DFT results

At the r2SCAN meta-GGA level, the V_W–O complex in tungsten mononitride (WN) (#221) (O coordination: 3 W, host N off-site) shows a Bader charge of O of -1.16 e and a Bader volume of O of 11.3 Å³.